Formula & Symmetry & Theory & Result \\
\hline
Sc6Pd5Ge & Immm & r2SCAN & shear modulus 35.2 GPa; Young's modulus 95.9 GPa; Poisson ratio 0.36; density 6.71 g/cm³; hydrostatic bulk modulus 116 GPa; universal anisotropy index 0.21 \\
Zr8Ge2C3N3 & P-3m1 & r2SCAN & interband ε2 (0.5 eV) 79; interband ε2 (0.75 eV) 43; interband ε2 (1 eV) 36; interband ε2 (1.25 eV) 32; interband ε2 (1.5 eV) 25; interband ε2 (2 eV) 21 \\
MgK$_2$O$_2$ & No. 72 & HSE06 & calculated band gap 4.25 eV \\
In$_7$Zn$_4$La$_3$ & No. 12 & r2SCAN & interband ε2 (0.5 eV) 70; interband ε2 (0.75 eV) 47; interband ε2 (1 eV) 41; interband ε2 (1.25 eV) 35; interband ε2 (1.5 eV) 33; interband ε2 (2 eV) 24 \\
AuRhBa$_2$Ge & No. 129 & r2SCAN & width of hyperbolic range 0.00 eV; mean interband ε2 from 800 to 2500 nm 28 \\
LaCo2B2C & I4/mmm & r2SCAN & volume 11.7 Å³ per atom \\
Au$_3$PtHf$_2$ & No. 99 & r2SCAN & colour CIELAB (L*) 73; colour CIELAB (a*) -2; colour CIELAB (b*) -4; colour CIELAB (C*) 4 \\
CaFe2O4-type Dy$_2$BaS$_4$ & - & r2SCAN+rVV10 & electrons per atom (filled shells, Ba 5p) 6.0; band centre from the valence band top (filled shells, Ba 5p) -11.93 eV; electrons per atom (filled shells, Dy 5d) 1.8; electrons per atom (filled shells, S 3p) 4.9; band centre from the valence band top (filled shells, S 3p) -1.72 eV \\
Sr$_2$BrCl$_3$ & No. 38 & r2SCAN+rVV10 shifted to the HSE06 gap & refractive index at long wavelengths 1.63; electronic permittivity 2.67; refractive index at 589 nm 1.65; birefringence at long wavelengths 0.033; birefringence at 589 nm 0.035; Abbe number 43 \\
Mg$_2$Ca$_2$As$_2$O & No. 139 & r2SCAN & field gradient Vzz (Ca) -0.64 ×10²¹ V/m²; field gradient's asymmetry (Ca) 0.00; quadrupole coupling size (Ca) 0.631 MHz; highest NQR line (Ca) 0.135 MHz; field gradient Vzz (Mg) -1.81 ×10²¹ V/m²; field gradient's asymmetry (Mg) 0.11 \\
Ga$_2$Pt$_9$Ti & No. 123 & r2SCAN & quadrupole coupling size (Ga) 1.87 MHz; highest NQR line (Ga) 0.936 MHz \\
Cd$_2$LiCsBr$_6$ & No. 15 & r2SCAN+rVV10 & mean Bader charge (Cs) 0.85 e; mean Bader charge (Li) 0.92 e; mean Bader charge (Cd) 1.07 e; mean Bader charge (Br) -0.65 e \\
InAu$_2$Y & No. 194 & r2SCAN & shear modulus 38.7 GPa; Young's modulus 103 GPa; Poisson ratio 0.33; density 11.4 g/cm³; hydrostatic bulk modulus 103 GPa; universal anisotropy index 0.12 \\
Pb(OH)Cl & C2/m & r2SCAN+rVV10 & hole mass (along a) 0.55 m_e; hole mass (along b) 4.2 m_e; hole mass (normal to the ab plane) 5.4 m_e \\
LaCaBa$_2$ & No. 99 & r2SCAN & plasma frequency 1.14 eV; rms Fermi velocity 2.82 ×10⁵ m/s; resistivity times mean free path 112 ×10⁻¹⁶ Ω m²; lowest plasma frequency 1.14 eV; highest plasma frequency 1.15 eV; resistivity times mean free path along best axis 108 ×10⁻¹⁶ Ω m² \\
ZnAuPtMg & No. 119 & r2SCAN & states at Fermi level with spin-orbit coupling 0.38 per eV per atom \\
C$_{30}$H$_{16}$CuN$_6$O$_2$ & No. 2 & r2SCAN+rVV10 & electrons per atom (filled shells, N 2p) 3.5; band centre from the valence band top (filled shells, N 2p) -4.58 eV; electrons per atom (filled shells, H 1s) 0.7; band centre from the valence band top (filled shells, H 1s) -6.43 eV \\
Sn$_2$Mg$_2$SrBa & No. 164 & HSE06 & calculated band gap with spin-orbit coupling 0.00 eV \\
PtY$_2$La & No. 63 & r2SCAN & magnetic moment 0.26 μB per atom \\
Sn$_2$S$_3$ & No. 11 & r2SCAN + SOC & valence spin splitting 0.00 meV; valence spin splitting coefficient α 0.00 eV Å; conduction spin splitting 0.00 meV; conduction spin splitting coefficient α 0.00 eV Å \\
Sn$_2$PSe & No. 166 & r2SCAN & permittivity at 633 nm (ε1) 15; permittivity at 633 nm (ε2) 48 \\
ZnFe$_6$P$_4$ & No. 38 & r2SCAN & magnetic moment 0.53 μB per atom \\
AuPdTe$_4$ & No. 12 & r2SCAN+rVV10 & electrons per atom (filled shells, Pd 4d) 9.1; band centre from the Fermi level (filled shells, Pd 4d) -3.76 eV; electrons per atom (filled shells, Au 5d) 9.5; band centre from the Fermi level (filled shells, Au 5d) -5.02 eV; electrons per atom (filled shells, Te 5s) 1.9; band centre from the Fermi level (filled shells, Te 5s) -11.69 eV \\
Ca6N3HBr2 & P-3m1 & r2SCAN & mean Bader basin volume (Ca) 13.5 Å³; mean Bader basin volume (N) 21.3 Å³; mean Bader basin volume (H) 16.5 Å³; mean Bader basin volume (Br) 32.4 Å³ \\
MnWV$_2$ & No. 216 & r2SCAN & absorption of a small sphere in water (400 to 700 nm) 9.5 μm²/μm³; absorption of a small sphere in water (700 to 1350 nm) 3.5 μm²/μm³ \\
LuNbO4 & P2/c & HSE06 & calculated least direct gap 5.22 eV; calculated band gap with spin-orbit coupling 4.94 eV \\
Al$_7$ScN$_8$ & No. 8 & r2SCAN & elastic constant (C46) 3.3 GPa \\
CsAgH2I4 & I222 & HSE06 & calculated least direct gap 4.10 eV; calculated band gap with spin-orbit coupling 3.76 eV; calculated least direct gap with spin-orbit coupling 3.76 eV \\
VAuTe$_4$ & No. 14 & r2SCAN+rVV10 & mean Bader charge (Au) -0.16 e; mean Bader charge (V) 1.08 e; mean Bader charge (Te) -0.23 e \\
Ag$_3$CaF$_{12}$ & No. 167 & r2SCAN & formation energy -1.60 eV per atom \\
MnGdON & No. 129 & HSE06 & calculated least direct gap 0.44 eV \\
Rb2Tl2PtO6 & C2/m & HSE06 & calculated least direct gap 2.61 eV; calculated band gap with spin-orbit coupling 2.29 eV; calculated least direct gap with spin-orbit coupling 2.56 eV \\